Computed values

tetragonal Co3PdAs2 (space group P4mm) / DFT-r2SCAN / volume 13 Å³/atom
TiWC2 (space group P63/mmc) / DFT-r2SCAN / volume 10 Å³/atom